First-principles data

When a (001) slab of MgZn2 (#15) (4.8-Å-thick slab) is calculated with GGA-PBEsol, the density of states within about 0.2 eV of the Fermi energy is 0.442 states/eV per atom.
When a (110) slab of VCo4Al5 (#123) (4.0-Å-thick slab) is calculated with GGA-PBEsol, the density of states within about 0.2 eV of the Fermi energy is 1.234 states/eV per atom.
When a (001) slab of Rh2Pt5 (#12) (12.2-Å-thick slab) is calculated with OFR2, the density of states within about 0.2 eV of the Fermi energy is 1.862 states/eV per atom.
We ran vdW-DF2 on a (10-11) slab of LaZn2As2 (#164) (9.7-Å-thick slab) and found that its density of states within about 0.2 eV of the Fermi energy is 0.463 states/eV per atom.
We ran HSE on a (11-20) slab of MgLaPt4Al2 (#166) (4.3-Å-thick slab) (remark: doubtful) and found that its density of states within about 0.2 eV of the Fermi energy is 0.367 states/eV per atom.
When a (110) slab of TiRuCoGe (#216) (8.4-Å-thick slab) is calculated with WC, the density of states within about 0.2 eV of the Fermi energy is 0.472 states/eV per atom and the maximum local spin moment is 0.000 μ_B.
We ran HSE on Sc2CoAs (#38) and found that its density of states within about 0.2 eV of the Fermi energy is 0.188 states/eV per atom and its average vF is 2.575 10⁵ m/s.
We ran r²SCAN on a (100) slab of LaRhGa (#129) (4.3-Å-thick slab) and found that its density of states within about 0.2 eV of the Fermi energy is 0.957 states/eV per atom.
When a (001) slab of LaPt2Ge (#63) (12.5-Å-thick slab) is calculated with GGA-PBEsol, the density of states within about 0.2 eV of the Fermi energy is 0.472 states/eV per atom.
When NbGa (#141) is calculated with r2SCAN+SOC, the density of states within about 0.2 eV of the Fermi energy is 0.261 states/eV per atom.
When Y2SiS (#141) is calculated with r2SCAN+SOC, the density of states within about 0.2 eV of the Fermi energy is 0.166 states/eV per atom.
When LaNiGe2 (Cmcm) is calculated with DFT-LDA, the density of states within about 0.2 eV of the Fermi energy is 0.474 states/eV per atom.
We ran HSE on a (001) slab of Au2Cu (#139) (22.9-Å-thick slab) (remark: doubtful) and found that its density of states within about 0.2 eV of the Fermi energy is 0.249 states/eV per atom.
When the (110) surface of PdIrTe3 (Cmc21) (8.0 Å film) is calculated with DFT-LDA, the density of states within about 0.2 eV of the Fermi energy is 0.587 states/eV per atom.
We ran HSE on CaY8 (I4/mmm) and found that its density of states within about 0.2 eV of the Fermi energy is 1.540 states/eV per atom.
When a (001)-oriented slab of Ti2Nb (thickness ≈ 13 Å) is calculated with GGA-PBEsol, the density of states within about 0.2 eV of the Fermi energy is 1.718 states/eV per atom.
We ran HSE on MoCo3 (#59) and found that its density of states within about 0.2 eV of the Fermi energy is 0.502 states/eV per atom, its spin polarization near the Fermi level is -30.73 % and its maximum local spin moment is 1.844 μ_B.
We ran HSE12s on the (10-10) surface of CoPt2Ni3 (P-3m1) (9.1 Å film) and found that its density of states within about 0.2 eV of the Fermi energy is 0.280 states/eV per atom and its spin polarization near the Fermi level is -0.72 %.
When TaRhCoZn (#216) is calculated with optPBE-vdW, the density of states within about 0.2 eV of the Fermi energy is 0.724 states/eV per atom, the average vF is 2.648 10⁵ m/s, the spin polarization near the Fermi level is 22.30 % and the maximum local spin moment is 0.521 μ_B.
When a (10-10)-oriented slab of YAgSn (approx. thickness 8 Å, Au instead of the outermost Ag) is calculated with HSE, the density of states within about 0.2 eV of the Fermi energy is 0.328 states/eV per atom.
When the (010) surface of Sr2IrGa2 (C2/m) (8.7 Å film) is calculated with r²SCAN, the density of states within about 0.2 eV of the Fermi energy is 0.703 states/eV per atom.
We ran rev-vdW-DF2 on CaNbRh2 (#123) and found that its density of states within about 0.2 eV of the Fermi energy is 0.840 states/eV per atom and its average vF is 2.665 10⁵ m/s.
We ran HSE on the (110) surface of Ta2WMn (Fm-3m) (11.1 Å film) and found that its density of states within about 0.2 eV of the Fermi energy is 0.490 states/eV per atom, its spin polarization near the Fermi level is -30.85 % and its maximum local spin moment is 3.823 μ_B.
When a (010) slab of Pd4Au5 (#71) (8.5-Å-thick slab) is calculated with mTASK, the density of states within about 0.2 eV of the Fermi energy is 0.715 states/eV per atom.